Simulation summary

PBEsol predicts that the CsYbS2 (11-20) surface (R-3m) (4.0 Å thin film) has a γ_surf of 0.41 J/m². PBEsol predicts that the (11-20) surface of Ta2MoCrN4 (P-6m2) (4.2 Å film) has a γ_surf of 2.72 J/m². vdW-DF3-opt1 predicts that the Ag5Al2 (10-11) surface (R-3m) (10.0 Å thin film) (remark: doubtful: it includes the strain energy of another functional's geometry) has a γ_surf of 1.15 J/m². r2SCAN predicts that the (0001) surface of Ta3Mo4 (R-3m) (13.0 Å film) has a γ_surf of 3.67 J/m². PBEsol predicts that the (010) surface of TaNbCo2 (P21/m) (5.9 Å film) has a γ_surf of 2.86 J/m². r2SCAN gives the (110) surface of MgYAuAg (F-43m) (4.9 Å film) a γ_surf of 1.02 J/m². r2SCAN+rVV10 gives the (100) surface of YCo2AlC (Cmcm) (7.6 Å film) a γ_surf of 2.48 J/m². PET-OMat-S (machine-learned potential) predicts that the HfPdAu2 (001) surface (Pmmn) (20.0 Å thin film) has a γ_surf of 1.14 J/m². r2SCAN predicts that the (110) surface of CdZnSSe (Pmn21) (14.0 Å film) has a γ_surf of 0.39 J/m². PBEsol predicts that the Ag3Zn3Al2 (010) surface (C2/m) (11.4 Å thin film) has a γ_surf of 0.87 J/m². r2SCAN predicts that the SrAu2P (100) surface (I-4m2) (6.5 Å thin film) has a γ_surf of 0.81 J/m². HSE06 predicts that the (100) surface of RhCu3 (I4/mmm) (5.5 Å film) (remark: doubtful: it includes the strain energy of another functional's geometry) has a γ_surf of 1.70 J/m². PET-OMAD-S (machine-learned potential) gives the Al2AsBi (110) surface (I-42d) (4.3 Å thin film) a γ_surf of 0.51 J/m². PBEsol predicts that the (11-20) surface of ZrPd2O6 (P-31m) (10.2 Å film) has a γ_surf of 1.66 J/m². r2SCAN gives the Sr3Au4Al2 (010) surface (C2/m) (6.9 Å thin film) a γ_surf of 0.90 J/m². PET-OMAD-S (machine-learned potential) gives the Au5Ag2Cu (100) surface (I4/mmm) (4.0 Å thin film) a γ_surf of 1.28 J/m².